DFT results

Formula, Symmetry, Functional, Theoretical E_gap [eV]
GeBi2Se2Te2, "R-3m, #166", WC, 0.0